- Sn₂TiS₄Se₂ (Cm), point defect Cl(Se) (next to 1 Sn and 2 Ti), 25% Cl: r2SCAN+rVV10 (remark: doubtful) net spin magnetic moment per cell 0.109 μ_B, largest local magnetic moment (spin contribution) 0.037 μ_B